Calculated properties

PBEsol gives monoclinic ScLuSi$_2$O$_7$ (C2) (remark: without LO-TO splitting) a highest Γ-point phonon frequency of 1097 cm⁻¹.